Calculated properties

Ti diffusion along the coincidence interface of Cu(111) with N-terminated WC-type TaN(0001), matched at 4:3 surface cells, rotated by 30°, TaN strained by -0.6% and -0.6% | RPBE (remark: the same calculation in r2SCAN missed its lab check; an idealized interface; may depend on the cell's width) | energy of the Ti interstitial or interstitialcy above the most stable state of Ti there 2.31 eV